ωB97M-V/SMD//B3LYP-D4 run on aqueous reaction of water with the InP model cluster In(OH)₂(H₂O)-PH₂ that breaks the In–P bond, model with 3 extra explicit waters, bond hydrolysis in pure water (remark: this method missed its lab check; no saddle was found, so a constrained structure stands in for it; includes the metal's uptake of water; the metal may hold too few waters) finished: G_rel(TS2) at 25 °C (In–P bond rupture, isolated reactants = 0) = 34.0 kJ mol⁻¹
ωB97M-V/SMD//B3LYP-D4 run on borosilicate glass B-O scission by HF₂⁻ (aqueous, cluster model B(OH)₂-OSi(OH)₃), associative pathway, 6 additional explicit waters, etchant concentration 1 mol/L (remark: this method missed its lab check; in ωB97M-V/SMD it lies below a neighboring minimum, so is no barrier from that side) finished: Gibbs free energy change from the isolated reactants to the second transition state (hydrogen transfer) at 25 °C = 11.5 kJ mol⁻¹
ωB97M-V/SMD//B3LYP-D4 run on aqueous hydrolysis of the B-N bond in the boron nitride cluster model B(NH₂)₂-NHB(NH₂)₂, 3 additional explicit water molecules, pure water, associative mechanism (remark: this method missed its lab check; in ωB97M-V/SMD it lies below a neighboring minimum, so is no barrier from that side) finished: Gibbs free energy change from the isolated reactants to the second transition state (hydrogen transfer) at 25 °C = 46.6 kJ mol⁻¹, relative Gibbs energy of the third transition state (hydrogen transfer, 25 °C, separated reactants = 0) = 46.4 kJ mol⁻¹
DLPNO-CCSD(T)/CBS//B3LYP-D4 plus ωB97M-V/SMD solvation run on HF-induced splitting of Si(OH)₃-OSi(OH)₃ (SiO₂ model cluster) at its Si–O bond under aqueous conditions, associative pathway, 2 additional explicit waters, etchant concentration 1 mol/L (remark: this method missed its lab check; in ωB97M-V/SMD it lies below a neighboring minimum, so is no barrier from that side) finished: Gibbs free energy change from the isolated reactants to the second transition state (hydrogen transfer) at 25 °C = 47.8 kJ mol⁻¹